Simulation summary

1. polar orthorhombic hafnia [Pca2₁], Sc-Ta pair (Sc_Hf–Ta_Hf), charge -1, spin 1/2, about C1 symmetry, nucleus: Ta with 7 O at 1.98 to 2.33 Å, part of the defect and with the most spin: r2SCAN on HSE06 geometries (remark: transition-metal guests' couplings missed their lab check; the electron may be partly the host's own; the orbital term is left out, and may be large; the isotropic part lacks core polarization; in a test radical the isotropic part was over 25% off the all-electron value) axial ¹⁸¹Ta hyperfine coupling b (A∥ = a + 2b) -62.8 MHz
2. monoclinic ZrO2 [P21/c], Mg on Zr's site next to Ta on Zr's site, charge -2, spin 1/2, about C1 symmetry, nucleus: Ta with 7 O at 2.00 to 2.25 Å, part of the defect and with the most spin: HSE06 (remark: transition-metal guests' couplings missed their lab check; the orbital term is left out, and may be large; the isotropic part lacks core polarization; in a test radical the isotropic part was over 25% off the all-electron value) axial ¹⁸¹Ta hyperfine coupling b (A∥ = a + 2b) -63.6 MHz
3. 4H-silicon carbide [P6₃mc], Ta interstitial defect (Taᵢ), 4H polytype, charge +2, spin 1/2, about Cs symmetry, nucleus: Ta with 6 C at 2.03 to 2.50 Å and 5 Si at 2.26 to 2.51 Å, part of the defect and with the most spin: PBEsol on HSE06 geometries (remark: transition-metal guests' couplings missed their lab check; the orbital term is left out, and may be large; the isotropic part lacks core polarization) axial ¹⁸¹Ta hyperfine coupling b (A∥ = a + 2b) -32.9 MHz